AuIrS₄ [P2/m] was studied in DFT (r2SCAN), where its pressure coefficient of the band gap dE_g/dP equals -26.1 meV/GPa, its theoretical change in band gap per unit volumetric strain equals 1.65 eV, its theoretical direct band gap deformation potential ∂E_g,dir/∂ln V equals -0.75 eV and its bulk modulus B equals 63.2 GPa.
RbFeS₂ [C2/c] was studied in r2SCAN+rVV10, where its pressure coefficient of the band gap dE_g/dP equals -35.6 meV/GPa, its theoretical change in band gap per unit volumetric strain equals 0.75 eV, its theoretical direct band gap deformation potential ∂E_g,dir/∂ln V equals 0.81 eV, its d(log moment)/d(log volume) equals 0.20 and its bulk modulus B equals 21.0 GPa.
Cd₄BeS₅ [I-4] was studied in DFT (r2SCAN), where its pressure coefficient of the band gap dE_g/dP equals 42.6 meV/GPa, its theoretical change in band gap per unit volumetric strain equals -2.83 eV, its theoretical direct band gap deformation potential ∂E_g,dir/∂ln V equals -2.83 eV and its bulk modulus B equals 66.3 GPa.
Within r2SCAN+rVV10, C₈H₁₂CdN₁₀O₂ [Cc] is found to have a pressure coefficient of the band gap dE_g/dP of -77.7 meV/GPa, a theoretical change in band gap per unit volumetric strain of 1.00 eV, a theoretical direct band gap deformation potential ∂E_g,dir/∂ln V of 0.87 eV and a bulk modulus B of 12.8 GPa.